DFT results

At the DFT (r2SCAN) level, ZrRuSi on Si(111) shows an interfacial energy of 0.81 J/m2.
According to r2SCAN+rVV10, Sn (100) deposited on CaZrO₃ (001) has an interfacial separation of 2.14 Å.
According to r2SCAN+rVV10 with HSE06 band edges, Sc (0001) deposited on ThO₂ (111) has an Ec − EF at the interface of 1.29 eV.
According to DFT (r2SCAN), the C-on-As substitutional defect at the interface of AlAs on (001)-oriented GaAs (1.56 × 10¹⁴ atoms per square centimeter) has an interface segregation energy with respect to a bulk-like site in GaAs of -0.47 eV, an interface segregation energy with respect to a bulk-like site in AlAs of -0.14 eV and an E(dopant in AlAs) − E(dopant in GaAs) of -0.33 eV.
At the r2SCAN with HSE06 band edges level, crystalline HfTiC2 on amorphous HfO2 with 4.5 O/nm² between them (remark: a learned potential made the glass; doubtful) shows an EF − Ev at the interface of 4.287 eV.
According to r2SCAN+rVV10, NdZn (100) (Pm3̄m)/Ge (100) (Fd3̄m) has a shortest interfacial contact distance of 2.83 Å and an interface dipole of -1.01 eV.
According to r2SCAN with HSE06's opening, an a-SiO₂/mostly crystalline HfO₂ interface with a 75/25 Sc/Y mixed-oxide layer (remark: a learned potential made the glass) has a calculated band gap of the slab of 5.037 eV.
According to r2SCAN+rVV10, Sr₃GaN₃ (0001) (P6₃/m)/HfS₂ (0001) (P3̄m1) has a work of separation W_sep of 0.58 J/m2, a shortest interfacial contact distance of 3.18 Å and an interface dipole of -1.68 eV.
At the r2SCAN+rVV10 level, the ZnO (0001)A (P6₃mc)/Si (111) (Fd3̄m) interface, coincidence cell 2 (remark: this method missed its lab check) shows a conduction band offset ΔEc (positive if lower in Si) of 0.05 eV.
At the HSE06 with spin–orbit coupling level, the MgSe/ZnₓMg₁₋ₓSe (x = 0.625) interface (substrate: InP(001)) shows a conduction band offset ΔEc (positive if lower in MgSe) of -0.367 eV, a valence band offset ΔEv (positive if lower in Zn₀.₆₂₅Mg₀.₃₇₅Se) of -0.633 eV, a calculated energy gap of MgSe of 3.524 eV and a calculated energy gap of Zn₀.₆₂₅Mg₀.₃₇₅Se of 2.523 eV.
According to r2SCAN+rVV10, Pd (110) (Fm3̄m)/Ag₂GeO₃ (001) (P2₁2₁2₁) has a shortest interfacial contact distance of 2.19 Å and an interface dipole of -1.33 eV.
According to r2SCAN+rVV10 with HSE06 band edges, the CuPN₂ (101) (I4̄2d)/FeF₂ (001) (P4₂/mnm) interface has a valence band offset ΔEv (positive if lower in FeF₂) of 0.00 eV and a conduction band offset ΔEc (positive if lower in FeF₂) of -0.43 eV.